First-principles data

Within r²SCAN+D3(BJ)+SOC, HfV2CN2 [I4mm] is found to have a density of states N(E) averaged over approximately EF ± 0.2 eV of 0.525 states/eV per atom. Within PET-OMat-S (machine-learned potential), P2ReV [P-3m1, no. 164] is found to have a V/N of 13.7 Å^3/atom.